According to r2SCAN+rVV10, (Si, Ti) co-doped monoclinic ZrO2 (P21/c) with 3.12% Si and 3.12% Ti on the cation sites (cell and ions relaxed to zero stress, single Zr30SiTiO64 SQS cell) has an effective coordination number of Si of 4.0, a mean bond length of Si of 1.668 Å, an effective coordination number of Zr of 6.6, a mean bond length of Zr of 2.136 Å, an effective coordination number of Ti of 5.0 and a mean bond length of Ti of 1.966 Å.